Computed values

PBEsol+SOC run on Ni₄Zn (#87), (1 1 0) facet, 3.9 Å thin film finished: average DOS within approximately ±0.2 eV of the Fermi level = 1.624 states/eV per atom, maximum local spin moment = 0.558 μB, magnitude of the largest atomic orbital magnetic moment = 0.054 μB